First-principles data

Formula & Case & Theory & Remark & ¹⁷O QCC (C_Q) [MHz] & Quadrupolar asymmetry parameter ηQ \\
\hline
InGaZnO4 in a low-density amorphous state at 5.24 g/cm³ & O atom (bonded to 1 In, 1 Ga and 1 Zn at 1.83 to 2.02 Å), undefected host, quenched structure no. 2 & r²SCAN & such values missed their lab check; a learned potential made the glass & 4.87 & 0.64 \\